According to r2SCAN, Sc₆Si₂BiSe₃ (space group #12) has a formation energy of -1.32 eV per atom.
According to r2SCAN, PtMg₃Sr (space group #11) has a formation energy of -0.45 eV per atom.